Simulation summary

a free-standing (-111) film of 6 cation layers cut from monoclinic (P21/c) HfO2, bare, doped with 1 Zr for Hf per 44 Å² cell, dopants in the middle layers
functional: r2SCAN on r2SCAN+rVV10 geometries
remark: not checked against measurements
solution energy (taking up monoclinic ZrO2 and giving off monoclinic HfO2): 0.008 eV per Zr
doping-induced change in vacuum-level offset (absolute value): 0.03 eV

Si2ON2 (Cmc21), Ce on Si's site
functional: HSE06 hybrid DFT
distance between Ce and its nearest neighbor O in the -3 charge state: 2.18 angstrom
displacement of Ce from the lattice site in charge state -3: 0.80 angstrom